Simulation summary

Compound  Symmetry  Method  Result
CuLa4O10PtRa2  Cmmm  r2SCAN+U  atomic volume 15.8 A^3/atom
La4AlSi3  Pmm2  r²SCAN  N(EF) 0.55 per eV per atom
BaMnS3  C2/c  r²SCAN  dE_g/dP -47.1 meV/GPa; computed change in band gap per unit volumetric strain 2.18 eV; computed volume deformation potential of the minimum direct band gap 2.07 eV; d ln M/d ln V 0.37; bulk modulus of elasticity 46.3 GPa
Sc2AuZn3  Fmmm  r²SCAN  scandium 3d density of states at the Fermi energy per eV per scandium atom 0.85; gold 5d density of states at the Fermi energy per eV per gold atom 0.062; zinc 3d density of states at the Fermi energy per eV per zinc atom 0.010
CsKS3  Cmc21  r2SCAN + SOC  valence-band spin splitting 1 meV; spin-orbit-induced spin splitting in the conduction band 0.00 meV
AlBiTe3  P21/m  r2SCAN+rVV10  electron effective mass along the a axis 0.14 m_e; effective electron mass in the b direction 0.23 m_e; electron effective mass along the c axis 4.2 m_e
Cl6CsThTl  P-31c  r2SCAN+rVV10  thorium electric field gradient (Vzz) 8.63 ×10²¹ V/m²; (Vxx − Vyy)/Vzz at the Th site 0.00; absolute value of eQV_zz/h at the thorium nucleus 649 MHz; position of the highest-frequency peak in the thorium NQR spectrum 195 MHz; chlorine electric field gradient (Vzz) 3.37 ×10²¹ V/m²; (Vxx − Vyy)/Vzz at the Cl site 0.63
CaBiGaO5  C2/c  r²SCAN  absolute value of eQV_zz/h at the bismuth nucleus 76.1 MHz; position of the highest-frequency peak in the bismuth NQR spectrum 12.6 MHz; gallium electric field gradient (Vzz) 3.79 ×10²¹ V/m²; (Vxx − Vyy)/Vzz at the Ga site 0.53; absolute value of eQV_zz/h at the gallium nucleus 15.7 MHz; position of the highest-frequency peak in the gallium NQR spectrum 8.18 MHz